Simulation summary

1. C2H6Zn [P21/c]: DFT-LDA electron effective mass 1.18 m_e
2. AuZn₂ [Immm]: optB88-vdW (remark: doubtful: it relaxed to a cell whose proportions differ from the given one's by over 8%) electronic density of states near the Fermi level (within about 0.2 eV) 0.252 states/eV per atom, mean Fermi velocity ⟨v_F⟩ 12.32 10⁵ m/s, modulus of rigidity (Hill average) 26.29 GPa, Hill-averaged Young's modulus 73.61 GPa, Poisson's ratio (Voigt–Reuss–Hill average) 0.400, polycrystalline P-wave velocity 3.636 km/s
3. Ti2Ag [I4/mmm], -1.5% uniaxial strain along [001]: EAM (force field) strain energy 0.640 meV atom⁻¹, uniaxial stress (tension positive) -0.686 GPa
4. germanium carbide [P6̄m2]: PET-MAD-S 1.6 (machine-learned potential) relative energy vs. the R3m polymorph 1310 meV atom⁻¹